DFT results

Crystal	Symmetry	Theory	Remark	Result	experimental value
Ca2B6O11	P4bm	r2SCAN meta-GGA	-	formation energy -2.7 eV/atom	Ca2B6O11 (phase not stated): formation enthalpy -1290 kcal/mol (single crystal, 298 K)
rhombohedral Ni3VO5	R-3m, #166	r²SCAN+U	-	magnetic moment 0.0 μB/atom	-
rhombohedral Hf2Ta4W7	R-3m, #166	r2SCAN meta-GGA	-	density 16.88 g/cm³; energy above competing phases 64 meV/atom; cohesive energy 7.78 eV/atom; states at Fermi level 0.62 per eV per atom	-
Sr2Ga3Si4	I4/mmm	r2SCAN meta-GGA	-	formation energy -0.1 eV/atom	-
tetragonal Ni4Pd4Cu	I4/mmm, #139	r2SCAN meta-GGA	-	volume 13 Å³/atom	-
orthorhombic Be4BO4N	Cmc2_1, #36	r2SCAN meta-GGA	-	density 3.12 g/cm³; energy above competing phases 68 meV/atom; cohesive energy 6.34 eV/atom	-
LaSc3Si3	Immm	r2SCAN meta-GGA	the magnetic order is undecided	magnetic moment 0.0 μB/atom	-
Mg2Ge2Te3	R-3m	optB86b-vdW	-	theoretical band gap 0.0 eV	-
(20-21)-oriented trigonal TeS surface	P3_121, #152	r²SCAN+D4	-	surface energy 0.2 J/m2	-
Ti3GaB8	P6/mmm	r2SCAN meta-GGA	-	magnetic moment 0.0 μB/atom	-
monoclinic Cu5RuO4	C2/c, #15	r2SCAN meta-GGA	-	magnetic moment 0.0 μB/atom	-
orthorhombic Ra2SiO4	Pnma, #62	r2SCAN meta-GGA	-	energy to give off solid SiO2 2.92 eV per formula unit of SiO₂	-
triclinic Fe3(HPO4)(H2PO4)(OH)6·6H2O	P1, #1	r²SCAN+U+rVV10	-	formation energy -1.4 eV/atom	-
tetragonal Mn4Cu2Au2N	I4/mmm, #139	r2SCAN meta-GGA	-	density 10.25 g/cm³; energy above competing phases 39 meV/atom; cohesive energy 3.91 eV/atom; states at Fermi level 0.36 per eV per atom	-
rhombohedral SbF3	R3m, #160	r²SCAN+rVV10	-	magnetic moment 0.0 μB/atom	-
monoclinic OsNbO4	C2/m, #12	r2SCAN meta-GGA	-	volume 11 Å³/atom	-